[RPBE] Sm2Cu2Tl (space group P4/mbm), (201) surface: RPBE-calculated hydrogen adsorption energy ΔE_H* = -0.60 eV, RPBE adsorption energy of OH = -1.62 eV, H adsorption energy minus OH adsorption energy (RPBE) = 1.02 eV
[r2SCAN, against HSE06's band edges] orthorhombic Mo3O12Sc2, sodium interstitial (Na_{i}): EC − ED = 1.05 eV, min(ET − EV, EC − ET) for the deepest defect level = 1.05 eV
[r2SCAN+rVV10] Bi2Pb3Po2S4 (space group R-3m, No. 166), (0001)-oriented surface: ionization potential = 5.0 eV
[G0W0@r2SCAN, with the vacuum from r2SCAN] monoclinic O3Sm2, (20-1)-oriented surface (remark: 4f levels left out): electron affinity χ at the G_0W_0 level = 1.44 eV, ionisation energy of the most stable surface (G₀W₀) = 7.33 eV
[DD-r2SCANH with spin-orbit coupling] ordered CdSe0.8S0.2 (space group P3m1, No. 156): theoretical band gap Eg = 1.9 eV
[r2SCAN+rVV10] Bi2Sn3Te6 (space group R-3m): energy of exfoliation = 18.9 meV/Å^2, E_exf (no vdW term) = 4 meV/Å^2
[G0W0@r2SCAN (with r2SCAN's spin-orbit coupling added)] pyrite-type MgTe2: theoretical smallest direct gap from G0W0 with spin-orbit coupling = 2.15 eV, theoretical G0W0+SOC direct–fundamental gap difference = 0.00 eV
[DFT-HSE06] Ca2CdP2 (space group Cmc21, No. 36): net magnetization = 0.0 Bohr magnetons per atom
[r2SCAN+rVV10] epsilon-Ag3Sn (space group Pmmn, No. 59): theoretical band gap Eg = 0.0 eV [experiment: band gap = 0 eV (a metal, no gap)]
[DFT-r2SCAN] CoO4Te (space group P21/c, No. 14): atomic volume = 11 Å3/atom
[DFT-r2SCAN] Ca2NdNbO6 (space group Pc): atomic volume = 13 Å3/atom
[r2SCAN+rVV10] HgMgP4Si2 (space group I-4, No. 82): atomic volume = 21 Å3/atom
[DFT-r2SCAN] Ni2SmSn2 (space group P4/nmm, No. 129), (001)-oriented surface, nonmagnetic calculation: E_surf = 1.3 J/m2
[r2SCAN+rVV10] Cd2O7P2 (space group P-1, No. 2), (001)-oriented surface: electron affinity χ from a semilocal functional = 4.46 eV, ionization potential (semilocal DFT) = 8.05 eV
[DFT-HSE06] ZnHfN2 (space group Pna21): atomic volume = 13 Å3/atom
[DFT-r2SCAN] LiYZn17 (space group R3m, No. 160): atomic volume = 15 Å3/atom
[DFT-r2SCAN] AsRuZr (space group P-62m, No. 189): net magnetization = 0.0 Bohr magnetons per atom
[DFT-r2SCAN] Ag2MgSnTe4 (space group I-42m, No. 121), elements: metals: minimum site-exchange energy of two unlike atoms = 0.10 eV
[r2SCAN+rVV10] N6YZr4 (space group Cmcm, No. 63): net magnetization = 0.0 Bohr magnetons per atom
[DFT-r2SCAN] CeHgV2O8 (space group I-4m2): volumetric swelling on lithium uptake = 6.7 %, average Li insertion potential vs. Li metal = 2.63 V, average binding energy of interstitial Li = 2.63 eV, number of Li atoms inserted per formula unit = 1, energy above competing phases after full Li insertion = 76 meV atom⁻¹
[DFT-r2SCAN] BiGaTe2 (space group R3m): bulk modulus B = 20 GPa
[an optimally tuned hybrid (PBE-based)] YSb3S6 (space group P21/m): tuned short-range Hartree–Fock exchange fraction = 20.4 %, spread of the Wannier function used for tuning = 2.77 Å²
[DFT-r2SCAN] CMo2PrSi2 (space group P4/mmm, No. 123) (remark: 4f levels left out): theoretical band gap Eg = 0.0 eV
[an optimally tuned hybrid with spin-orbit coupling] sulvanite-type Cu3Te4V (space group P-43m, No. 215): theoretical band gap Eg = 1.1 eV